{"compound": "PdSeCl", "space_group": "C2/m", "method": "r2SCAN+rVV10", "net magnetic moment μ [μ_B/atom]": 0.00}
{"compound": "ScCrSi", "space_group": "Pnma", "method": "DFT (PBE)", "net magnetic moment μ [μ_B/atom]": 0.00}
{"compound": "BaLaAlO₄", "space_group": "P4/mmm", "method": "DFT (r2SCAN)", "net magnetic moment μ [μ_B/atom]": 0.00}
{"compound": "Ca₂LaH₇", "space_group": "I4/mmm", "method": "r2SCANh", "net magnetic moment μ [μ_B/atom]": 0.00}
{"compound": "lead hafnate (PbHfO₃)", "space_group": "P4mm", "method": "r2SCAN+rVV10", "net magnetic moment μ [μ_B/atom]": 0.00}
{"compound": "Pd₂AlSi₂", "space_group": "I4/mmm", "method": "DFT (r2SCAN)", "net magnetic moment μ [μ_B/atom]": 0.00}
{"compound": "Pb₂MnO₄", "space_group": "Fmm2", "method": "r2SCAN+rVV10", "net magnetic moment μ [μ_B/atom]": 0.00}
{"compound": "PrGa", "space_group": "Cmcm", "method": "DFT (r2SCAN)", "remark": "4f moments left out; the magnetic order is undecided", "net magnetic moment μ [μ_B/atom]": 0.12}
{"compound": "L10 CuAu", "space_group": "P4/mmm", "method": "DFT (r2SCAN)", "net magnetic moment μ [μ_B/atom]": 0.00}
{"compound": "NaLuSi₂O₄(OH)₄", "space_group": "C2", "method": "r2SCAN+rVV10", "net magnetic moment μ [μ_B/atom]": 0.00}
{"compound": "NbReO₄", "space_group": "I4₁md", "method": "DFT (r2SCAN)", "net magnetic moment μ [μ_B/atom]": 0.00}
{"compound": "BaCu₂SiSe₄", "space_group": "Ama2", "method": "HSEsol", "net magnetic moment μ [μ_B/atom]": 0.00}
{"compound": "β-Zn2V2O7", "space_group": "C2/m", "method": "r2SCAN+rVV10", "net magnetic moment μ [μ_B/atom]": 0.00}
{"compound": "KLiMnO₂", "space_group": "C2/m", "method": "DFT (r2SCAN)", "net magnetic moment μ [μ_B/atom]": 0.00}
{"compound": "Cu₂CrF₉", "space_group": "P-3c1", "method": "r2SCAN+U", "net magnetic moment μ [μ_B/atom]": 0.00}
{"compound": "Sr₃V₂Re₂O₁₂", "space_group": "P4mm", "method": "r2SCAN+U", "net magnetic moment μ [μ_B/atom]": 0.00}
{"compound": "Mn2Cu3Al", "space_group": "P63/mmc", "method": "DFT (r2SCAN)", "net magnetic moment μ [μ_B/atom]": 0.00}
{"compound": "L21 YbAu₂In", "method": "DFT (PBE)", "net magnetic moment μ [μ_B/atom]": 0.00}
{"compound": "Cs₂SbBrCl₆", "space_group": "Fm-3m", "method": "r2SCAN+rVV10", "net magnetic moment μ [μ_B/atom]": 0.00}
{"compound": "Eu₂PdTl", "space_group": "P4/mmm", "method": "DFT (r2SCAN)", "remark": "the magnetic order is undecided", "net magnetic moment μ [μ_B/atom]": 0.00}
{"compound": "Ag4TeS", "space_group": "P21", "method": "r2SCAN+rVV10", "net magnetic moment μ [μ_B/atom]": 0.00}
{"compound": "Cu₂B₃S₄", "space_group": "C2/m", "method": "DFT (r2SCAN)", "net magnetic moment μ [μ_B/atom]": 0.00}
{"compound": "LiOH·H₂O", "space_group": "C2/m", "method": "HSE06+D3", "net magnetic moment μ [μ_B/atom]": 0.00}
{"compound": "GdCrO3", "space_group": "Pnma", "method": "DFT (PBE)", "net magnetic moment μ [μ_B/atom]": 0.00}
{"compound": "MgSc2SiO6", "space_group": "P21/c", "method": "DFT (r2SCAN)", "net magnetic moment μ [μ_B/atom]": 0.00}
{"compound": "vanadium phosphorus triselenide (VPSe₃)", "space_group": "R-3", "method": "HSE06+D3", "net magnetic moment μ [μ_B/atom]": 0.00}
{"compound": "Li₅Mn₃F₁₂", "space_group": "P-1", "method": "DFT (r2SCAN)", "net magnetic moment μ [μ_B/atom]": 0.00}
{"compound": "Tl₂PbMo₃Se₄", "space_group": "P2₁/m", "method": "DFT (r2SCAN)", "net magnetic moment μ [μ_B/atom]": 0.00}
{"compound": "ZrNi3Be2", "space_group": "P6/mmm", "method": "DFT (r2SCAN)", "net magnetic moment μ [μ_B/atom]": 0.00}
{"compound": "Li₂Ni₃F₁₂", "space_group": "R-3", "method": "DFT (r2SCAN)", "remark": "the magnetic order is undecided", "net magnetic moment μ [μ_B/atom]": 0.12}
{"compound": "ScNi4B", "space_group": "P6/mmm", "method": "DFT (r2SCAN)", "net magnetic moment μ [μ_B/atom]": 0.00}
{"compound": "MgCr₂HfN₄", "space_group": "P2/m", "method": "hybrid DFT (HSE06)", "net magnetic moment μ [μ_B/atom]": 0.00}